Simulation summary

| Crystal | Symmetry | Method | Volume [Å3/atom] |
|---|---|---|---|
| W3Al2 | P4/mbm | r2SCAN+rVV10 | 15 |